Simulation summary

| Crystal | Space group | System | Functional | Remark | ΔE_f [eV] |
|---|---|---|---|---|---|
| KYRuH6 | F-43m | neutral Y vacancy, 72-atom cell, from the pure elements | MACE-MPA-0 (machine-learned potential) | - | 3.49 |
| orthorhombic La2OS2 | #72 | V_O⁰ defect, 30-atom cell, from the pure elements | DFT (PBEsol) | doubtful: the cell isn't fully relaxed | 4.85 |
| trigonal ordered Sn0.375Ge0.25Si0.375 | #156 | Ge_i⁰ defect, 32-atom cell, from the pure elements | DFT (r2SCAN) | doubtful | 3.13 |
| tetragonal Ca2Pd4Ga3Sb | #115 | V_Ga⁰ defect (4-fold site), 30-atom cell, from the pure elements | hybrid DFT (HSE06) | doubtful: it includes the strain energy of another functional's geometry | 0.80 |